Computed values

Crystal  System  Method  Remark  Result
O vacancy in amorphous In–Ga–Zn–O with a cation ratio In:Ga:Zn of 4:1:1  EF at the CBM, referenced to ½O2  r2SCAN meta-GGA  a learned potential made the glass; not checked against measurements; some of its traps are shallow in r2SCAN, and may ionise in a larger cell  standard deviation of the formation energy over sites, charge state 0 0.27 eV
substitutional hydrogen on an oxygen site, H_O, in amorphous indium gallium zinc oxide (In:Ga:Zn = 3:1:1)  EF = E_CBM, μ referenced to ½O2 and ½H2  HSE06 (relaxed in HSE06)  a learned potential made the glass; not checked against measurements; some of its traps are shallow in r2SCAN, and may ionise in a larger cell  standard deviation of the formation energy over sites, charge state -1 0.66 eV
doubly H-occupied O vacancy in amorphous gallium zinc oxide (Ga/Zn = 1/1)  EF = E_CBM, μ referenced to ½O2 and ½H2  HSE06 hybrid DFT  a learned potential made the glass; not checked against measurements  standard deviation of the formation energy over sites, charge state +2 0.55 eV; standard deviation of the formation energy over sites, charge state 0 0.38 eV
interstitial Cl in amorphous InGaZnO4 of low density (4.75 g/cm³)  Fermi level at the conduction band minimum, against ½Cl2  HSE06 (relaxed in HSE06)  a learned potential made the glass; not checked against measurements  standard deviation of the formation energy over sites, charge state -1 0.42 eV
interstitial Cl in amorphous In-Ga-Zn-O with an In:Ga:Zn atomic ratio of 1:1:4  EF at the CBM, referenced to ½Cl2  HISS  a learned potential made the glass; not checked against measurements  standard deviation of the formation energy over sites, charge state -1 0.27 eV
interstitial Cl in amorphous In-Ga-Zn-O with an In:Ga:Zn atomic ratio of 1:3:6  EF at the CBM, referenced to ½Cl2  HSE06 hybrid DFT  a learned potential made the glass; not checked against measurements  standard deviation of the formation energy over sites, charge state -1 0.26 eV
substitutional hydrogen on an oxygen site, H_O, in amorphous indium gallium zinc oxide (In:Ga:Zn = 2:1:1)  EF = E_CBM, μ referenced to ½O2 and ½H2  HSE06 (relaxed in HSE06)  a learned potential made the glass; not checked against measurements  standard deviation of the formation energy over sites, charge state +1 0.38 eV
doubly H-occupied O vacancy in amorphous gallium zinc oxide (Ga/Zn = 5/1)  EF = E_CBM, μ referenced to ½O2 and ½H2  HSE06 hybrid DFT  a learned potential made the glass; not checked against measurements  standard deviation of the formation energy over sites, charge state +2 0.60 eV; standard deviation of the formation energy over sites, charge state 0 0.64 eV
Cl_O in amorphous In-Ga-Zn-O (In:Ga:Zn = 1:3:2)  EF = E_CBM, μ referenced to ½Cl2 and ½O2  HSE06 (relaxed in HSE06)  a learned potential made the glass; not checked against measurements; some of its traps are shallow in r2SCAN, and may ionise in a larger cell  standard deviation of the formation energy over sites, charge state -1 0.52 eV
O vacancy holding two H in amorphous In-Ga-Zn oxide (In:Ga:Zn = 5:1:6)  EF = E_CBM, μ referenced to ½O2 and ½H2  r2SCAN meta-GGA  a learned potential made the glass; not checked against measurements  standard deviation of the formation energy over sites, charge state +2 0.44 eV
an O vacancy holding one H in amorphous In-Ga-Zn oxide (In:Ga:Zn = 2:1:3)  Fermi level at the conduction band minimum, against ½O2 and ½H2  HSE06 (relaxed in HSE06)  a learned potential made the glass; not checked against measurements; some of its traps are shallow in r2SCAN, and may ionise in a larger cell  standard deviation of the formation energy over sites, charge state -1 0.57 eV
Cl_O in amorphous In-Ga-Zn-O (In:Ga:Zn = 5:1:3)  EF = E_CBM, μ referenced to ½Cl2 and ½O2  HSE06 (relaxed in HSE06)  a learned potential made the glass; not checked against measurements; some sites trap no further electrons  standard deviation of the formation energy over sites, charge state +1 0.81 eV
interstitial H in amorphous In-Ga-Zn oxide (In:Ga:Zn = 1:2:1)  Fermi level at the conduction band minimum, against ½H2  HSE06 hybrid DFT  a learned potential made the glass; not checked against measurements  standard deviation of the formation energy over sites, charge state +1 0.27 eV; standard deviation of E_form across sites for q = -1 (only the hydride included at q = -1) 0.38 eV
an O vacancy in amorphous In-Zn oxide (In:Zn = 1:3)  Fermi level at the conduction band minimum, against ½O2  HSE06 hybrid DFT  a learned potential made the glass; not checked against measurements; some of its traps are shallow in r2SCAN, and may ionise in a larger cell  standard deviation of the formation energy over sites, charge state 0 0.34 eV
F on O's site in amorphous Ga2O3  Fermi level at the conduction band minimum, against ½F2 and ½O2  r2SCAN meta-GGA  a learned potential made the glass; not checked against measurements  standard deviation of the formation energy over sites, charge state +1 0.39 eV; standard deviation of the formation energy over sites, charge state -1 0.35 eV
Cl_O in amorphous In-Ga-Zn-O (In:Ga:Zn = 1:1:2)  EF = E_CBM, μ referenced to ½Cl2 and ½O2  HISS  a learned potential made the glass; not checked against measurements  standard deviation of the formation energy over sites, charge state +1 0.45 eV
F_O in amorphous In-Ga-Zn-O (In:Ga:Zn = 3:2:1)  EF = E_CBM, μ referenced to ½F2 and ½O2  DD-PBE0  a learned potential made the glass; not checked against measurements  standard deviation of the formation energy over sites, charge state +1 0.29 eV
O vacancy in amorphous In–Ga–Zn–O with a cation ratio In:Ga:Zn of 1:4:1  EF at the CBM, referenced to ½O2  DD-PBE0  a learned potential made the glass; not checked against measurements; some of its traps are shallow in r2SCAN, and may ionise in a larger cell  standard deviation of the formation energy over sites, charge state 0 0.38 eV
interstitial O in amorphous In-Ga-Zn-O with an In:Ga:Zn atomic ratio of 3:1:2  EF at the CBM, referenced to ½O2  HISS  a learned potential made the glass; not checked against measurements, and a related check on crystals missed  standard deviation of the formation energy over sites, charge state 0 0.29 eV; standard deviation of the formation energy over sites, charge state -2 0.32 eV
substitutional Cl on the O site in amorphous Ga-Zn-O (Ga:Zn = 1:5)  EF = E_CBM, μ referenced to ½Cl2 and ½O2  r2SCAN meta-GGA  a learned potential made the glass; not checked against measurements; some of its traps are shallow in r2SCAN, and may ionise in a larger cell  standard deviation of the formation energy over sites, charge state -1 0.58 eV
interstitial hydrogen in amorphous indium gallium oxide (In:Ga = 1:2)  EF at the CBM, referenced to ½H2  HISS  a learned potential made the glass; not checked against measurements; some of its traps are shallow in r2SCAN, and may ionise in a larger cell  standard deviation of the formation energy over sites, charge state -1 0.41 eV
interstitial F in amorphous In-Ga-Zn oxide (In:Ga:Zn = 4:2:3)  Fermi level at the conduction band minimum, against ½F2  r2SCAN meta-GGA  a learned potential made the glass; not checked against measurements  standard deviation of the formation energy over sites, charge state -1 0.46 eV
substitutional F on the O site in amorphous In-Zn-O (In:Zn = 2:1)  EF = E_CBM, μ referenced to ½F2 and ½O2  HSE06 (relaxed in HSE06)  a learned potential made the glass; not checked against measurements; some sites trap no further electrons  standard deviation of the formation energy over sites, charge state +1 0.29 eV
interstitial Cl in amorphous In-Ga oxide (In:Ga = 1:1)  Fermi level at the conduction band minimum, against ½Cl2  DD-PBE0  a learned potential made the glass; not checked against measurements  standard deviation of the formation energy over sites, charge state -1 0.44 eV
doubly H-occupied O vacancy in amorphous indium gallium oxide (In/Ga = 2/1)  EF = E_CBM, μ referenced to ½O2 and ½H2  HSE06 (relaxed in HSE06)  a learned potential made the glass; not checked against measurements  standard deviation of the formation energy over sites, charge state +2 0.39 eV; standard deviation of the formation energy over sites, charge state 0 0.14 eV
interstitial chlorine in amorphous indium zinc oxide (In:Zn = 1:5)  EF at the CBM, referenced to ½Cl2  DD-PBE0  a learned potential made the glass; not checked against measurements  standard deviation of the formation energy over sites, charge state -1 0.34 eV
substitutional hydrogen on an oxygen site, H_O, in amorphous indium gallium zinc oxide (In:Ga:Zn = 10:1:1)  EF = E_CBM, μ referenced to ½O2 and ½H2  HSE06 (relaxed in HSE06)  a learned potential made the glass; not checked against measurements; some of its traps are shallow in r2SCAN, and may ionise in a larger cell  standard deviation of the formation energy over sites, charge state -1 0.76 eV
interstitial oxygen in amorphous indium gallium oxide (In:Ga = 3:1)  EF at the CBM, referenced to ½O2  DD-PBE0  a learned potential made the glass; not checked against measurements, and a related check on crystals missed  standard deviation of the formation energy over sites, charge state 0 0.14 eV; standard deviation of the formation energy over sites, charge state -2 0.32 eV
interstitial O in amorphous In-Ga-Zn-O with an In:Ga:Zn atomic ratio of 2:1:2  EF at the CBM, referenced to ½O2  HSE06 hybrid DFT  a learned potential made the glass; not checked against measurements, and a related check on crystals missed  standard deviation of the formation energy over sites, charge state 0 0.20 eV; standard deviation of the formation energy over sites, charge state -2 0.34 eV